Crystal, Space group, Case, Theory, Remark, Result
V2Mo5, C2/m, -, r2SCAN+rVV10+SOC, doubtful: it includes the strain energy of another functional's geometry, energy of formation -0.1 eV/atom
LaPd5, Cmmm, -, r²SCAN, -, density of states within about 0.4 eV of the Fermi level 0.693 states/eV per atom
TiPt9Cu2, P4/mmm, "neutral missing copper atom (v_Cu), 48-atom host supercell, chemical potentials taken from the elemental phases", r2SCAN+SOC, doubtful: it includes the strain energy of another functional's geometry, defect formation energy 1.1 eV
La3Ga3Al8, Immm, "tin substituting for gallium (Sn_Ga) (10-fold site), substituted fraction x = 1/9", r²SCAN, doubtful: it includes the strain energy of another functional's geometry, substitution energy 0.5 eV
Sb4S2SeTe3, Cm, "sheet, 1L", rVV10, -, cleavage energy 0.5 J/m2
KH8N3, C2221, "phosphorus substituting for nitrogen (P_N) (3-fold site), substituted fraction x = 1/18", r²SCAN, -, mean distance from the doped site to its 3 nearest neighbours 1.736 Å; change in volume per atom 5.428 %
Ti2SiGe3, Pm, -, PET-OMat-S (machine-learned potential), -, shear modulus (Hill average) 63.50 GPa; Young's modulus (Hill average) 158.6 GPa; energy of mixing from TiSi2 and TiGe2 in the Cmcm structure 14.13 meV/atom; Poisson's ratio (Hill average) 0.248; longitudinal speed of sound in a polycrystal 5.649 km/s; transverse speed of sound in a polycrystal 3.268 km/s
VPt2Pd6, Fmmm, "neutral vanadium antisite on the palladium site (next to 8 Pd, 3 Pt and 1 V), 27-atom host supercell, chemical potentials taken from the elemental phases", r²SCAN, -, defect formation energy -0.9 eV
La2Pt6Zn, P-3m1, "(0001) surface, 18.2 Å film", r²SCAN, -, mean distance to the nearest neighbour 2.649 Å; distance between the film's outermost nuclei 16.07 Å; shortest distance between two atoms 2.537 Å
Ti6Pt7Al16, Fm-3m, -, mBEEF, -, energy of formation -1.0 eV/atom
TiMo3Se2Te6, P3m1, "neutral missing tellurium atom (v_Te) (site 3 of 6), 36-atom host supercell, chemical potentials taken from the elemental phases", vdW-DF-C09, doubtful: it includes the strain energy of another functional's geometry, defect formation energy 2.9 eV
Si3Ge2Sn, Cm, "(010) surface, 4.0 Å film, hydrogen-capped", r²SCAN, -, electron affinity 2.9 eV
Zr5Ru4Ni, P4/mmm, -, PBEsol, without LO-TO splitting, top optical phonon 266 cm-1
YSc2Cu, -, "(110) film, about 8 Å thick (on the ordered crystal's own axes), with Hf for the outermost Sc", HSE06, doubtful, work function 3.6 eV
(10-10)-oriented Mg3NiIn3Ge2 surface, P-62m, 6.3 Å thin film, PBEsol, -, work function 4.2 eV
(100)-oriented FeB surface, Cmcm, 7.1 Å thin film, PBEsol, -, surface energy 3.6 J/m2
CaScCu2Ge2, P-3m1, -, HSE06, -, energy of formation -0.6 eV/atom
Ti5NiSb3, P63/mcm, -, OFR2, -, density of states within about 0.4 eV of the Fermi level 0.771 states/eV per atom
AgIn4, I4/m, -, PBEsol, -, energy of formation 0.0 eV/atom
(110)-oriented Al2CS surface, I-42d, 8.9 Å thin film, WC, doubtful: it includes the strain energy of another functional's geometry, surface energy 1.6 J/m2
K2PdO2, Cmc21, "neutral missing palladium atom (v_Pd), 30-atom simulation cell", r²SCAN, -, net spin moment of the cell 2 μB; largest spin moment on one atom 0.357 μB
Sc3Rh4Zn, R-3m, "lutetium substituting for scandium (Lu_Sc) (14-fold site), substituted fraction x = 1/12", HSE06, "doubtful: the k-mesh, or the interpolation on it, may be too coarse", density of states within about 0.4 eV of the Fermi level 0.243 states/eV per atom
Sc3RhAl3Sn2, -, "(10-10) film, about 12 Å thick (on the ordered crystal's own axes), with Er for the outermost Sc", PBEsol, -, density of states within about 0.2 eV of the Fermi level 1.271 states/eV per atom; spin polarisation near the Fermi level -57.15 %; largest spin moment on one atom 2.462 μB
Y3RuO6, R-3, "neutral interstitial copper atom (Cu_i), 40-atom simulation cell", PBEsol, -, net spin moment of the cell 3 μB; largest spin moment on one atom 0.936 μB